DFT results

compound, symmetry, case, theory, remark, result
Ti3Sn, Pm-3m, "neutral titanium antisite on the tin site, supercell of 32 atoms", DFT (PBEsol), -, density of states within about 0.4 eV of the Fermi level 1.381 states/eV per atom
Al4P2S3, P-6m2, -, PBE+D3, doubtful, density of states within about 0.4 eV of the Fermi level 0.180 states/eV per atom
Bi4SeS5, P21/m, -, r2SCAN meta-GGA, -, volume 26.6 Å³ per atom
TiTaSi4, Amm2, "neutral silicon vacancy defect (site 4 of 4), 30-atom supercell, referenced to the pure elements", DFT (PBE), doubtful: it includes the strain energy of another functional's geometry, formation energy 0.14 eV
HfSiO4, I41/amd, "(110) surface, 11.7 Å film", DFT (PBE), -, mean distance to the nearest neighbour 1.726 Å; distance between the film's outermost nuclei 11.28 Å; shortest distance between two atoms 1.629 Å
diaspore (HAlO2), Pnma, "(0 1 0) surface plane, 7.1 Å thick", TPSS, -, computed band gap 4.18 eV
Si11C, Cm, "neutral oxygen interstitial defect, supercell of 36 atoms", r2SCAN meta-GGA, -, density of states within about 0.4 eV of the Fermi level 0.060 states/eV per atom
BaSrNb2O6, P4/mmm, "neutral H interstitial, 30-atom cell, from the pure elements", DFT (PBE), -, formation energy 1.35 eV
Ga2SbBi, R3m, "(11-20) surface plane, 8.9 Å thick", DFT (PBE), -, electron affinity 3.98 eV
GeSiCSn, R3m, "(11-20) surface plane, 7.5 Å thick", PBE+D3, -, ionization energy 4.48 eV
ordered Ge0.5Sn0.5O2, P21/c, "(0 0 1) surface plane, 7.7 Å thick", r2SCAN meta-GGA, -, ionization energy 7.53 eV
H4FeMnO4, P2/m, "sheet, 2 layers", r2SCAN+rVV10, not the ground state, ionization energy 1.46 eV
zinc-blende cadmium selenide, -, "(1 1 0) surface plane, 8.6 Å thick", PBE+D3(BJ), doubtful: it includes the strain energy of another functional's geometry, surface energy 0.45 J/m²
MgZn3S3Te, P3m1, "antimony incorporated on the tellurium sublattice, 1 out of 4", r2SCAN+D3(BJ)-ATM, doubtful: it includes the strain energy of another functional's geometry, substitution energy 1.29 eV
ordered W0.4Mo0.6, Fmmm, -, PET-OMat-S (machine-learned potential), -, formation energy 0.00 eV per atom
Sr2CaO3, P-3m1, "neutral calcium vacancy defect, -2.4% equibiaxial strain in (0001) ∥ cubic {111}, supercell size: 24 atoms, pure elemental reservoirs", MACE-MPA-0 (machine-learned potential), -, formation energy 7.72 eV
antifluorite potassium hexachloroplatinate(IV), -, "(1 1 1) surface plane, 5.8 Å thick", DFT (PBE), -, electron affinity 4.59 eV
Mg2AuCd, Fm-3m, "(1 1 0) surface plane, 7.1 Å thick", DFT (PBEsol), -, surface energy 0.78 J/m²
ordered K2Se0.5Te0.5, R-3m, -, PBEsol+D3(BJ), doubtful: it includes the strain energy of another functional's geometry, formation energy -1.05 eV per atom
Hg2MgSTe2, Imm2, "(1 0 0) surface plane, 8.9 Å thick", HSE06 hybrid DFT, -, computed smallest direct gap 1.378 eV
RhCuAg2, Cmmm, -, PET-OMat-S (machine-learned potential), -, bulk modulus 128 GPa
Ti (titanium), -, "thin (10-10)-oriented layer, approximately 14 Å thick, with Ta on the outermost Ti sites", DFT-LDA, -, density of states within about 0.2 eV of the Fermi level 1.244 states/eV per atom; largest spin moment on one atom 0.000 μB
MgGeN2, R-3m, "neutral N vacancy, 28-atom cell, from the pure elements", DFT (PBEsol), -, formation energy 3.62 eV
Sc2PbSnO6, R3, "manganese incorporated on the scandium sublattice (site 1 of 2), 1 out of 6", DFT (PBE), doubtful: it includes the strain energy of another functional's geometry, substitution energy 5.60 eV